With Eliashberg theory (on r²SCAN's linear response, with PBEsol's spin-orbit correction), we obtain for TcZrHf₂O (P4/mmm) (spin-orbit: if heavy) a r2SCAN-based isotropic Migdal–Eliashberg critical temperature corrected for spin-orbit interaction where applicable of 5.3 K, an anisotropic Eliashberg Tc (r2SCAN, with any spin-orbit correction) of 12.0 K, an electron-phonon coupling strength from r²SCAN with any correction for spin-orbit interaction of 0.76, an Allen-Dynes logarithmic average frequency ωln (r2SCAN, any SOC correction included) of 15.2 meV, a γ (r2SCAN, with SOC correction if any) of 10.35 mJ/(mol K²) and a clean-limit London penetration depth (r2SCAN, with any spin-orbit correction) of 58 nm.
With isotropic Eliashberg theory in r²SCAN, we obtain for ScTi4N5 (I4/m) (spin-orbit: if heavy) a r2SCAN-based isotropic Migdal–Eliashberg critical temperature corrected for spin-orbit interaction where applicable of 9.7 K.
Calculations on ε-FeSi-type nickel monosilicide with isotropic Eliashberg theory in r²SCAN yield a r2SCAN-based isotropic Migdal–Eliashberg critical temperature corrected for spin-orbit interaction where applicable of 0.0 K.
Calculations on Ru₅TcB₁₂ (P6̄2m) (spin-orbit: if heavy) with isotropic Eliashberg theory in r²SCAN yield a r2SCAN-based isotropic Migdal–Eliashberg critical temperature corrected for spin-orbit interaction where applicable of 0.0 K.